Computed values

The reaction O-H* + Si(NCO)4 → O-Si(NCO)3* + HNCO on methylated a-SiO₂ slab modeling SiOCH, bearing 2.8 Si-CH₃ groups and 1.4 OH groups per nm² (1.45 nm² cell, gas at 10 Pa) was studied in transition-state theory on rev-vdW-DF2//r2SCAN+rVV10 (remark: not checked against measurements; one patch of a glass that a learned potential made; the slab may have a lower form), where its Arrhenius activation energy of desorption of the gaseous product (250 °C) equals 0.31 eV and its log10 of the rate constant of desorption of the gaseous product in s⁻¹ (250 °C) equals 12.3.